First-principles data

## Pd3PtNi4Sn8 [I4mm]
vdW-DF2 results
formation energy: -0.1 eV per atom